Computed values

[mTASK] Ni₃Zn₂O₈ (C2/m, No. 12): calculated largest Eg near the Fermi energy = 1.160 eV, calculated gap between the highest occupied and lowest unoccupied levels = 1.160 eV
[GGA-PBEsol] Fe₅Co₃Pd₂(101) (P4/mmm, No. 123), 5.4 Å slab: calculated band-gap energy = 0.00 eV
[r²SCAN+SOC] RhPt₂Sn₄(101̄1) (R3̄m, No. 166), 10.9 Å slab (remark: doubtful): mean density of states in a window of roughly ±0.2 eV centred on EF = 0.420 states/eV per atom
[r²SCAN] MnRuCoSi (F4̄3m, No. 216): mean density of states in a window of roughly ±0.2 eV centred on EF = 0.461 states/eV per atom, avg. Fermi velocity vF = 1.801 10⁵ m/s, spin polarization ratio near the Fermi energy = 86.77 %, maximum local spin moment = 3.136 Bohr magnetons
[HISS] TaWMo₂Se₈ (Imm2, No. 44): mean density of states in a window of roughly ±0.4 eV centred on EF = 0.167 states/eV per atom
[HSE06] Ta2Fe3Ga (P63/mmc), Al substituting for Ga, 1 in 6: mean density of states in a window of roughly ±0.4 eV centred on EF = 0.622 states/eV per atom, spin polarization ratio near the Fermi energy = 35.04 %, net spin magnetisation per cell = 34.99 Bohr magnetons, maximum local spin moment = 2.722 Bohr magnetons
[GGA-PBEsol] YAgS2, (001) film, about 12 Å thick (on the ordered crystal's own axes): electron affinity χ = 3.67 eV
[optB86b-vdW] NbWS₃Te (Pm, No. 6): mean density of states in a window of roughly ±0.4 eV centred on EF = 0.494 states/eV per atom